Simulation summary

Calculations on a (112̄0)-oriented NaCa₃RuO₆ surface (R3̄c, rhombohedral) with r2SCAN yield a surface energy per unit area of 1.04 J m⁻².

Calculations on a (100)-oriented HfMoO₄ surface (Cmmm, orthorhombic) with r2SCAN+rVV10 yield a surface energy per unit area of 1.54 J m⁻².

With r2SCAN, we obtain for a (010)-oriented ordered ZnBeTe₁.₉₃₇₅S₀.₀₆₂₅ surface (Imm2, orthorhombic) a surface energy per unit area of 0.36 J m⁻².

With r2SCAN, we obtain for a (111)-oriented SrAg₈Al₄ surface (I4/mmm, tetragonal) a surface energy per unit area of 0.99 J m⁻².

Calculations on a (001)-oriented Hf₂SiPTe₂ surface (P4̄m2, tetragonal) with r2SCAN+rVV10 yield a surface energy per unit area of 0.21 J m⁻².

Calculations on a (111̄)-oriented Ba(BrO₃)₂ surface (C2/c, monoclinic) with r2SCAN yield a surface energy per unit area of 0.31 J m⁻².

With r2SCAN+rVV10, we obtain for a (100)-oriented Ag₂CdSnTe₂Se₂ surface (C2, monoclinic) a surface energy per unit area of 0.30 J m⁻².

Calculations on a (010)-oriented Ho₃Co₄Ga₄ surface (Immm, orthorhombic) with r2SCAN (remark: perhaps lowered by a distortion) yield a surface energy per unit area of 1.29 J m⁻².

Calculations on a (102)-oriented Ga₄PbSb₂Te surface (I4̄2m, tetragonal) with r2SCAN+rVV10 yield a surface energy per unit area of 0.60 J m⁻².

With r2SCAN, we obtain for a (311)-oriented BaLaGa₃O₇ surface (Cmm2, orthorhombic) a surface energy per unit area of 1.09 J m⁻².

Calculations on a (021)-oriented NbTe₅ surface (Cmcm, orthorhombic) with r2SCAN yield a surface energy per unit area of 0.15 J m⁻².

Calculations on the (116) surface of Hg2Cd2ZnSe5 (I-4m2) with r2SCAN+rVV10 yield a surface energy per unit area of 0.44 J m⁻².

With r2SCAN, we obtain for a (131)-oriented Zr₃AsN surface (Cmcm, orthorhombic) a surface energy per unit area of 1.70 J m⁻².

With r2SCAN, we obtain for a (303̄2)-oriented Sr₂VCl₆ surface (P321, trigonal) a surface energy per unit area of 0.34 J m⁻².

With r2SCAN, we obtain for a (001)-oriented TaSi surface (P4/nmm, tetragonal) a surface energy per unit area of 1.31 J m⁻².

With r2SCAN+rVV10, we obtain for a (100)-oriented AgZnGaTe₃ surface (C222₁, orthorhombic) a surface energy per unit area of 0.50 J m⁻².

Calculations on a (101̄)-oriented HfTa₅C₆ surface (C2/m, monoclinic) with r2SCAN yield a surface energy per unit area of 1.77 J m⁻².

Calculations on a (010)-oriented low-temperature orthorhombic La₂NiO₄ surface with r2SCAN+U yield a surface energy per unit area of 1.09 J m⁻².

Calculations on a (112̄2)-oriented 14H-SiC surface with r2SCAN (remark: may be polar) yield a surface energy per unit area of 3.27 J m⁻². Measurements on SiC (hexagonal, P63mc) find a mean surface energy of 3 J/m².

Calculations on a (201̄)-oriented In₇SbSe₂₀ surface (Cm, monoclinic) with r2SCAN+rVV10 yield a surface energy per unit area of 0.18 J m⁻².

Calculations on the (101) surface of Hg3ZnTe4 (I-42m) with r2SCAN yield a surface energy per unit area of 0.24 J m⁻².

Calculations on a (010)-oriented Mo₂Be₃B₂ surface (Cmmm, orthorhombic) with r2SCAN (remark: perhaps lowered by a distortion) yield a surface energy per unit area of 1.85 J m⁻².

Calculations on the (10-14) surface of ilmenite-type MgGeO3 (R-3) with r2SCAN+U yield a surface energy per unit area of 1.39 J m⁻².

With r2SCAN, we obtain for a (110)-oriented Mg₃NiRh₂ surface (Cmmm, orthorhombic) a surface energy per unit area of 1.72 J m⁻².